crystal; space group; system; theory; theoretical VBM–CBM gap [eV]
CdGa2GeO6; P-3m1, No. 164; -; HSE06+D3(BJ); 0.80
TiNb5; Cmmm; at 7.5 GPa; r2SCAN meta-GGA; 0.00